DFT results

[DFT-HSE06] aluminum nitride (AlN), substitutional Hg on the Al site, in its lowest form at each charge (remark: not checked against measurements): lowest eigenvalue of the elastic dipole tensor in charge state -1, with the Fermi level at the VBM (positive for lattice expansion) = 10.6 eV, intermediate principal value of the elastic dipole tensor (positive = expansive) for charge state -1, Fermi level at the VBM = 18.3 eV, highest elastic dipole principal value for the defect with charge -1, Fermi level at the top of the valence band (expansion positive) = 18.3 eV
[DFT-HSE06] alpha-quartz silica, O vacancy defect adjacent to substitutional C on the Si site, in its lowest form at each charge (remark: the supercell may bias an open shell's anisotropy; depends on the cell's size; not checked against measurements): lowest eigenvalue of the elastic dipole tensor in charge state -1, with the Fermi level at the VBM (positive for lattice expansion) = -17.0 eV, intermediate principal value of the elastic dipole tensor (positive = expansive) for charge state -1, Fermi level at the VBM = -12.9 eV, highest elastic dipole principal value for the defect with charge -1, Fermi level at the top of the valence band (expansion positive) = 6.4 eV
[DFT-PBEsol] monoclinic HfO2 [P21/c], Ti on Hf's site next to a vacancy of Hf, in the lowest form on its migration path (remark: a rival form or path lies close; not checked against measurements): lowest eigenvalue of the elastic dipole tensor in charge state -4, with the Fermi level at the VBM (positive for lattice expansion) = -1.5 eV, intermediate principal value of the elastic dipole tensor (positive = expansive) for charge state -4, Fermi level at the VBM = 6.7 eV, highest elastic dipole principal value for the defect with charge -4, Fermi level at the top of the valence band (expansion positive) = 20.2 eV
[DFT-r2SCAN] L12 scandium trialuminide, substitutional Hf on the Al site (remark: not checked against measurements): minimum principal component of the elastic dipole tensor (positive = expansive) = 6.2 eV, middle principal value of the elastic dipole tensor Pij (positive = expands the crystal) = 6.2 eV, elastic dipole tensor, max. principal value (> 0 for expansion) = 8.6 eV
[DFT-HSE06] CuAu-type InGaAs2, H interstitial adjacent to a Ga vacancy defect, an ordered alloy, in its lowest form at each charge (remark: not checked against measurements): algebraically smallest eigenvalue of Pij, the elastic dipole tensor, in the 0 charge state (positive if the crystal expands) = -3.3 eV, middle principal value of the elastic dipole tensor Pij at q = 0 (positive = expands the crystal) = -0.7 eV, P1 in the 0 charge state (elastic dipole principal values ordered P1 ≥ P2 ≥ P3, positive for dilatation of the crystal) = 2.7 eV
[DFT-HSE06] alpha-Al2O3 [R-3c], P on O's site, in its lowest form at each charge (remark: the supercell may bias an open shell's anisotropy; not checked against measurements): algebraically smallest eigenvalue of Pij, the elastic dipole tensor, in the 0 charge state (positive if the crystal expands) = 15.3 eV, middle principal value of the elastic dipole tensor Pij at q = 0 (positive = expands the crystal) = 27.9 eV, P1 in the 0 charge state (elastic dipole principal values ordered P1 ≥ P2 ≥ P3, positive for dilatation of the crystal) = 36.8 eV
[DFT-HSE06] 4H-silicon carbide [P6_3mc], substitutional Be on the Si site, in its lowest form at each charge (remark: not checked against measurements): lowest eigenvalue of the elastic dipole tensor in charge state -2, with the Fermi level at the VBM (positive for lattice expansion) = -3.4 eV, intermediate principal value of the elastic dipole tensor (positive = expansive) for charge state -2, Fermi level at the VBM = -3.4 eV, highest elastic dipole principal value for the defect with charge -2, Fermi level at the top of the valence band (expansion positive) = 4.6 eV
[HSEsol] silicon (Si), lattice vacancy adjacent to substitutional As, in its lowest form at each charge: lowest eigenvalue of the elastic dipole tensor in charge state +1, with the Fermi level at the VBM (positive for lattice expansion) = -19.6 eV, intermediate principal value of the elastic dipole tensor (positive = expansive) for charge state +1, Fermi level at the VBM = -8.7 eV, highest elastic dipole principal value for the defect with charge +1, Fermi level at the top of the valence band (expansion positive) = 2.8 eV